Computed values

compound, symmetry, case, theory, remark, result
monoclinic BiIrSe, "P2₁/c, no. 14", -, GGA-PBEsol, -, DOS near EF (about ±0.4 eV) 0.180 states/eV per atom
rhombohedral Co₆Nb₆Ta, "R-3m, no. 166", -, MS-PBEl, -, DOS near EF (about ±0.4 eV) 0.968 states/eV per atom
tetragonal ordered Zr₀.₅Ti₀.₅N, "P4mm, no. 99", "substitutional C impurity at the N site (site 1 of 8), 12.5% C doping", GGA-PBEsol, -, DOS near EF (about ±0.4 eV) 0.391 states/eV per atom
rhombohedral Au₄ScMg₂Sr, "R-3m, no. 166", -, SCAN, -, DOS near EF (about ±0.4 eV) 0.511 states/eV per atom
tetragonal NiNb₄P, "P4/mcc, no. 124", -, GGA-PBEsol, -, DOS near EF (about ±0.4 eV) 0.847 states/eV per atom
tetragonal CuAu₆Pd, "P4/mmm, no. 123", "neutral O at an interstitial site, 32 atoms/cell", r²SCAN+rVV10, -, DOS near EF (about ±0.4 eV) 0.299 states/eV per atom
monoclinic ordered Sr₀.₅Ca₀.₅N₂, "C2, no. 5", -, r²SCAN, -, DOS near EF (about ±0.4 eV) 0.452 states/eV per atom
tetragonal BiCuAu₅, "P4/mmm, no. 123", -, r²SCAN+rVV10, -, DOS near EF (about ±0.4 eV) 0.334 states/eV per atom
tetragonal In₃Pd₁₂Sb, "P4/mmm, no. 123", "neutral Sb antisite on the In site (site 1 of 2), 32 atoms/cell", HISS, -, DOS near EF (about ±0.4 eV) 0.271 states/eV per atom
hexagonal NiVP, "P-62m, no. 189", "substitutional Cu impurity at the Ni site, 1 out of 9", r²SCAN, "doubtful: the average over energy may be far from the value at the Fermi level itself, and can even change the other way", DOS near EF (about ±0.4 eV) 0.855 states/eV per atom
Mo12Ir2PtAl, Pmm2, "neutral Ir-on-Mo antisite (next to 3 Ir, 10 Mo and 1 Pt), 32-atom cell", vdW-DF2, -, DOS near EF (about ±0.4 eV) 0.855 states/eV per atom
trigonal TaAlC₂, "P3m1, no. 156", "substitutional Ge impurity at the Al site, 1 out of 9", WC, -, DOS near EF (about ±0.4 eV) 0.215 states/eV per atom
tetragonal Nb₂Ti₅HfN₈, "I4/mmm, no. 139", -, AM05, -, DOS near EF (about ±0.4 eV) 0.422 states/eV per atom
tetragonal Ni₄Pt₃Fe₆Mn, "P4mm, no. 99", "substitutional Co impurity at the Fe site (site 4 of 6), 16.7% Co doping", LDA, -, DOS near EF (about ±0.4 eV) 1.123 states/eV per atom; spin polarization near the Fermi level -41.44 %; net magnetic moment of the simulation cell (spin only) 22.15 μB; max. atomic spin moment ms 3.171 μB
tetragonal Rh₂PdS₄, "I4₁/amd, no. 141", "neutral Rh antisite on the S site, 28 atoms/cell", HSE12s, "doubtful: the average over energy may be far from the value at the Fermi level itself, and can even change the other way", DOS near EF (about ±0.4 eV) 0.460 states/eV per atom
rhombohedral RuFeBa₃O₈, "R3m, no. 160", -, GGA-PBEsol, "doubtful: the average over energy may be far from the value at the Fermi level itself, and can even change the other way", DOS near EF (about ±0.4 eV) 0.508 states/eV per atom
monoclinic CuPtTe₄, "P2/m, no. 10", "substitutional Co impurity at the Cu site, 1 out of 8", GGA-PBEsol, -, DOS near EF (about ±0.4 eV) 0.515 states/eV per atom
Zr3Ir, Pm-3n, -, LDA, -, DOS near EF (about ±0.4 eV) 1.233 states/eV per atom
monoclinic Al₅Cu₇Zr, "Cm, no. 8", "neutral Al vacancy (next to 4 Al, 6 Cu and 2 Zr), 26 atoms/cell", r²SCAN, -, DOS near EF (about ±0.4 eV) 0.383 states/eV per atom
tetragonal Pt₂Mg, "I4₁/amd, no. 141", "substitutional Zn impurity at the Mg site, 1 out of 8", r²SCAN, -, DOS near EF (about ±0.4 eV) 0.429 states/eV per atom
orthorhombic Sn₃ZnAg₄Sr₂, "C222, no. 21", -, EV93, -, DOS near EF (about ±0.4 eV) 0.441 states/eV per atom
PtPdSi, Pnma, "Ni substituting for Pd, 1 in 8", r²SCAN, -, DOS near EF (about ±0.4 eV) 0.189 states/eV per atom
rhombohedral Ti₃Ta₅C₈, "R3m, no. 160", -, GGA-PBEsol, -, DOS near EF (about ±0.4 eV) 0.288 states/eV per atom
hexagonal InPd₆Sb, "P-6m2, no. 187", "neutral Pd vacancy (site 1 of 2), 24 atoms/cell", HSEsol, -, DOS near EF (about ±0.4 eV) 0.306 states/eV per atom
tetragonal Al₄Ir₅Mo, "P4/mmm, no. 123", "neutral Ir vacancy (site 3 of 3), 40 atoms/cell", GGA-PBEsol, -, DOS near EF (about ±0.4 eV) 0.284 states/eV per atom
tetragonal CoV₈, "I4/mmm, no. 139", "neutral Co antisite on the vanadium site (next to 1 Co and 13 V), 27 atoms/cell", HSE06, -, DOS near EF (about ±0.4 eV) 0.677 states/eV per atom
Mg8Ag2In, Imm2, -, HISS, -, DOS near EF (about ±0.4 eV) 0.277 states/eV per atom
LaHfP2, R-3m, "neutral La vacancy, 28-atom cell", r²SCAN, -, DOS near EF (about ±0.4 eV) 0.286 states/eV per atom
monoclinic Co₃FeB₄, "Pm, no. 6", "neutral Fe vacancy, 32 atoms/cell", GGA-PBEsol, -, DOS near EF (about ±0.4 eV) 0.593 states/eV per atom; spin polarization near the Fermi level -15.97 %; net magnetic moment of the simulation cell (spin only) 1.728 μB; max. atomic spin moment ms 0.926 μB
Ti6CoSb2, P-62m, -, WC, -, DOS near EF (about ±0.4 eV) 1.040 states/eV per atom
trigonal Pt₄TiS₄Se₆, "P3m1, no. 156", "neutral Pt antisite on the Se site (site 3 of 6), 45 atoms/cell", HSE12s, -, DOS near EF (about ±0.4 eV) 0.095 states/eV per atom
rhombohedral Y₈AsP₃Te₄, "R-3m, no. 166", "substitutional Sc impurity at the Y site (next to 1 As, 2 P and 3 Te), 1 out of 16", HSE12s, -, DOS near EF (about ±0.4 eV) 0.321 states/eV per atom